Calculated properties

compound & symmetry & system & functional & remark & result \\
\hline
ullmannite-type BiIrSe & - & Ir-193 Mossbauer data & r²SCAN & - & isomeric shift of iridium referred to Ir metal -0.97 mm/s \\
SrIr2GeAs & I4mm & - & r²SCAN & - & G-modulus 41.9 GPa; E-modulus 107 GPa; Poisson's ratio (μ) 0.28; density ρ 10.3 g/cm^3; modulus of hydrostatic compression 63.8 GPa; universal elastic anisotropy (A_U) 2.6 \\
Pb5S2Br6 & C2/m & - & r2SCAN+rVV10 & - & computed energy band gap 2.05 eV \\
Br2 F6 K3 Sb1 & C2/m & - & HSE & - & computed lowest direct bandgap 3.73 eV; computed fundamental gap including spin–orbit effects 3.66 eV; computed SOC-corrected minimum direct gap 3.66 eV \\
Ge4 Pt1 Rh3 & Pm & - & r²SCAN & - & bulk modulus B 174 GPa \\
Mo1 Se4 Te4 W3 & P3m1 & - & r2SCAN+rVV10 & - & main component V_zz of the EFG tensor at Mo -4.43 ×10²¹ V/m²; EFG asymmetry parameter η at the Mo site 0.00; Mo quadrupolar coupling magnitude 2.36 MHz; highest NQR transition frequency for Mo 0.707 MHz \\
orthorhombic PbCrO4 & - & - & r²SCAN & - & conduction-band effective mass 1.20 m_e \\
Cl2 K2 O2 & P-3m1 & - & r2SCAN+rVV10 & - & convex hull distance ΔE_hull 52 meV per atom; cohesive energy (E_coh) 3.19 eV atom⁻¹; density ρ 1.93 g/cm^3 \\
F2 O3 V2 & P-1 & - & r2SCAN+U & - & volume per atom 10.7 Å³ per atom \\
Eu2 H1 N1 & R-3m & - & r²SCAN & - & wavelength of the reflectance dip 620 nm; minimum reflectance of the dip 11 % \\
C10H18MnN4O10 & C2/m & - & r2SCAN+U+rVV10 & elastically unstable & C44 3.1 GPa; C55 18.4 GPa; C66 -0.5 GPa; C15 -28.1 GPa; C25 -4.1 GPa; C35 -4.4 GPa \\
As2 P1 Se3 Y6 & C2/m & - & r²SCAN & - & number of 4d electrons per yttrium atom in filled states 2.0; number of 4s electrons per arsenic atom in filled states 1.5; E_F-referenced center of mass of the occupied As 4s partial DOS -11.49 eV; number of 4p electrons per arsenic atom in filled states 4.0; E_F-referenced center of mass of the occupied As 4p partial DOS -3.33 eV; number of 3p electrons per phosphorus atom in filled states 4.0 \\